* SrWO4 (R-3m): N12 lowest optical phonon at the zone centre (negative if imaginary) -195.6 cm⁻¹, mean electronic relative permittivity 7.024, long-wavelength refractive index (mean over directions) 2.650, birefringence (extraordinary less ordinary index) -0.578 [experiment: SrWO4 (I41/a): refractive index = 1.8618 (at 589 nm, in the basal plane)]
* Rb2PtTe2 (Immm): PBEsol lowest optical phonon at the zone centre (negative if imaginary) 42.12 cm⁻¹
* SiH3Br (Cmc2_1), pressurized to 1 GPa: rVV10 lowest optical phonon at the zone centre (negative if imaginary) 49.33 cm⁻¹
* Ti6WO12 (R-3): PET-OMat-S (machine-learned potential) lowest optical phonon at the zone centre (negative if imaginary) 82.22 cm⁻¹
* HfNi2Si2 (I4/mmm), pressurized to 5 GPa: r2SCAN lowest optical phonon at the zone centre (negative if imaginary) 147.8 cm⁻¹
* CaAuAs (P6_3mc): r2SCAN (remark: doubtful) lowest optical phonon at the zone centre (negative if imaginary) 22.29 cm⁻¹
* Nb2WVC4 (Cm): PET-OMat-S (machine-learned potential) lowest optical phonon at the zone centre (negative if imaginary) 146.2 cm⁻¹
* open-framework Si (Si24), +1% biaxial strain parallel to (010): r2SCAN lowest optical phonon at the zone centre (negative if imaginary) 61.55 cm⁻¹
* Ti3AsN2 (P6_3/mmc): MACE-MPA-0 (machine-learned potential) lowest optical phonon at the zone centre (negative if imaginary) 86.86 cm⁻¹
* Ti2Se3 (R-3c): PBEsol lowest optical phonon at the zone centre (negative if imaginary) 85.73 cm⁻¹
* ordered Mg0.25Zn0.75S (P3m1): PBEsol lowest optical phonon at the zone centre (negative if imaginary) 50.63 cm⁻¹, mean lattice thermal conductivity at 300 K 17.91 W/(m K), lattice thermal conductivity across the c axis at 300 K 20.26 W/(m K), lattice thermal conductivity along the c axis at 300 K 13.19 W/(m K), mean lattice thermal conductivity at 300 K with a single isotope of each element 18.80 W/(m K)
* PdGeSe4 (P2/m): HSE06+D3(BJ) lowest optical phonon at the zone centre (negative if imaginary) 90.55 cm⁻¹
* Nb2Ag (I4/mmm): AM05 lowest optical phonon at the zone centre (negative if imaginary) 113.0 cm⁻¹
* Ca2LaCu (P4mm): PET-OMat-S (machine-learned potential) lowest optical phonon at the zone centre (negative if imaginary) 71.64 cm⁻¹
* Zr3MoIr2 (Cmmm), cell parameters taken from Ti3MoIr2: PET-MAD-S 1.6 (machine-learned potential) lowest optical phonon at the zone centre (negative if imaginary) 92.34 cm⁻¹
* antiperovskite Ca3SnO (Pm-3m), +1.5% biaxial strain in the (110) plane: PET-OMat-S+D3(BJ) (machine-learned potential) lowest optical phonon at the zone centre (negative if imaginary) 107.4 cm⁻¹
* Li4Al3 (Immm): PBEsol lowest optical phonon at the zone centre (negative if imaginary) -33.26 cm⁻¹
* Mo3Co (Cmmm): EAM (force field) (remark: doubtful: it relaxed to a cell whose proportions differ from the given one's by over 8%) lowest optical phonon at the zone centre (negative if imaginary) 71.26 cm⁻¹
* ordered Hf0.5Zr1.5Pd (P4mm), pressurized to 4 GPa: r2SCAN lowest optical phonon at the zone centre (negative if imaginary) 71.66 cm⁻¹
* In4PSb3 (P3m1): SevenNet-0 (machine-learned potential) lowest optical phonon at the zone centre (negative if imaginary) 25.97 cm⁻¹
* Ag2GaAlS4 (I-4): r2SCAN lowest optical phonon at the zone centre (negative if imaginary) 35.98 cm⁻¹, lattice thermal conductivity along the c axis at 300 K 0.953 W/(m K)
* SO3 (P2_1/c): PET-OMat-S+D3(BJ) (machine-learned potential) lowest optical phonon at the zone centre (negative if imaginary) 52.27 cm⁻¹
* WSnS2Se2 (P-3m1), cell parameters taken from VSnS2Se2: rVV10 lowest optical phonon at the zone centre (negative if imaginary) 29.68 cm⁻¹
* ZrRu2Ge (P4/mmm): GAM lowest optical phonon at the zone centre (negative if imaginary) 158.0 cm⁻¹
* PdZn3N (Pm-3m): SevenNet-l3i5 (machine-learned potential) lowest optical phonon at the zone centre (negative if imaginary) 60.28 cm⁻¹
* TiGe2 (P6_222): PBEsol lowest optical phonon at the zone centre (negative if imaginary) 102.7 cm⁻¹
* NaCu2VSe4 (P-42m): HISS+SOC lowest optical phonon at the zone centre (negative if imaginary) 57.23 cm⁻¹
* Y2CuAu (Fm-3m): r2SCAN lowest optical phonon at the zone centre (negative if imaginary) 56.19 cm⁻¹
* LaScNi2Ga2 (P-3m1): PBEsol lowest optical phonon at the zone centre (negative if imaginary) 76.99 cm⁻¹, resistivity from phonons at 300 K (in the basal plane) 52.03 μΩ cm, resistivity from phonons at 300 K (along c) 67.08 μΩ cm, electron-phonon coupling constant λ 0.634, electrons' mean free path at 300 K 3.113 nm
* IBr (Cmcm): PET-OMat-S+D3(BJ) (machine-learned potential) (remark: doubtful: it relaxed to a cell whose proportions differ from the given one's by over 8%) lowest optical phonon at the zone centre (negative if imaginary) 36.16 cm⁻¹
* Pb3Sn2S3Se2 (R3m): SevenNet-0 (machine-learned potential) lowest optical phonon at the zone centre (negative if imaginary) -41.17 cm⁻¹
* MgBi4O8 (P-1), -2% biaxial strain in the (001) plane: PBEsol lowest optical phonon at the zone centre (negative if imaginary) 49.77 cm⁻¹